First-principles data

rhombohedral AgCl (R-3m, No. 166), Cd_{Ag} defect, (111)-oriented, in-plane biaxial strain of -3%, 1 of 16 sites doped by GFN1-xTB (tight binding) (remark: doubtful: the cells may differ in a second way, such as a distortion that only some of them made, so their differences needn't come from the stated change) -> theoretical widest gap near the Fermi level 1.536 eV; vs measured: undoped AgCl (Fm-3m): band gap = 3.2 eV (indirect)
HfTiO4 (C2/m), neutral Hf vacancy, 36-atom cell by DFT-PBEsol -> net spin moment of the cell 4 μB, largest spin moment on one atom 0.928 μB
wurtzite Si0.5Ge0.5(10-10) slab, H-passivated thin film, t = 10.2 Å by HSE06@PBE (remark: doubtful: the k-mesh, or the interpolation on it, may be too coarse) -> ionization energy 4.7 eV
orthorhombic ordered Ge0.5Si0.5O2(100) slab (Pmn21, No. 31), 7.0 Å thick layer by SevenNet-l3i5 (machine-learned potential) -> surface energy 2.1 J/m²
orthorhombic AlGaInAs3(010) slab (Imm2, No. 44), 8.3 Å thick layer by r²SCAN+D3(BJ) -> electron affinity 3.9 eV
tetragonal NbLaO4(001) slab (I41/a, No. 88), 11.7 Å thick layer by TPSS (remark: doubtful: it includes the strain energy of another functional's geometry) -> surface energy 0.6 J/m²
B20 PtAl (P213), (110) surface, 10.4 Å film by DFT-PBEsol -> work function 4.7 eV
orthorhombic PdSr2O3(001) slab (Immm, No. 71), 12.7 Å thick layer by DFT-PBE -> theoretical smallest direct gap 0.455 eV
tetragonal Pd2LaSb2 (P4/nmm, No. 129), neutral V_{Sb} defect (4-fold site), pure-element reservoirs, 30-atom supercell by SevenNet-l3i5 (machine-learned potential) -> formation energy 1.2 eV
KBrF6 (R-3), (11-20) surface, 11.3 Å film by DFT-PBEsol -> ionization energy 8.5 eV
tetragonal NiCo2RuSi8 (P4/mmm, No. 123), Cu_{Co} defect, 1 out of 4 by DFT (LDA) (remark: doubtful: it includes the strain energy of another functional's geometry) -> substitution energy 1.7 eV
hexagonal V2NbTa3N6 (P-6, No. 174) by PET-OMat-S (machine-learned potential) -> shear modulus (Hill average) 152.7 GPa, Young's modulus (Hill average) 390.6 GPa, elastic constant C11 469.7 GPa, elastic constant C12 226.8 GPa, elastic constant C13 161.7 GPa, elastic constant C33 614.2 GPa